Computed values

When Mn2Ir5Rh5 (Pmmm) (+4.5% shear strain between [010] and [100]) is calculated with DFT-LDA, the net magnetic moment μ is 0.29 μB/atom. When the molybdenum tin sulfide MoSn2S6 (P-31m) is calculated with PBEsol+DMFT, the largest paramagnetic-state d-shell local moment at long times is 0.397 μB, the max. instantaneous d moment is 1.873 μB and the quasiparticle mass enhancement factor m*/mb is 1.234. When SrMg2Hg2 intermetallic (I4/mmm) (biaxially strained by +0.8% in the (100) plane) is calculated with r2SCAN meta-GGA (remark: doubtful: the k-mesh, or the interpolation on it, may be too coarse), the strain component in the direction normal to (100) is -1.317 %. We ran GW (G0W0 from r²SCAN) on BZO (BaZrO3) (I4/mcm) and found that its strong-absorption onset (α = 10 μm⁻¹) is 5.543 eV, its reflectance at 589 nm is 13.03 %, its real part of the complex refractive index at 589 nm is 2.130, its imaginary part of the refractive index at 589 nm is 0.000, its real part of the complex refractive index at 193 nm is 2.771 and its imaginary part of the refractive index at 193 nm is 0.539. When Ni2CuSn intermetallic (Fm-3m) ([110], [001] shear strain component = +4.5%) is calculated with HSEsol, the computed band gap Eg is 0.00 eV. When the tantalum germanide TaGe (Immm) is calculated with vdW-DF3-opt1, the DOS within ~0.2 eV of EF is 0.233 states/eV per atom and the average vF is 3.998 10⁵ m/s. We ran r2SCAN meta-GGA on the zirconium iridium nickel germanide Zr2IrNiGe4 (Pm) (+3% uniaxial deformation along [001]) and found that its distance from Ni to its farthest first-shell neighbor is 2.460 Å and its average transverse strain is -1.187 %. When monoclinic benzene (C6H6) (under biaxial strain of +3% in the (001) plane, other dimensions fixed) is calculated with HSE06+D3, the mean distance to the closest neighbouring atom is 1.084 Å, the minimum first-shell distance around C is 1.083 Å and the distance from C to its farthest first-shell neighbor is 1.084 Å.